Computed values

With DFT-PBEsol, we obtain for CaCdZnSb2 in P3m1 (-2% biaxial strain in the (0001) plane) a unit-cell edge length a of 4.432 Å, a length of lattice vector c of 7.554 Å, a calculated density of 5.963 g/cc, a mean distance to the closest neighbouring atom of 2.817 Å, a minimum first-shell distance around Ca of 3.136 Å and a maximum first-shell bond length around calcium of 3.179 Å.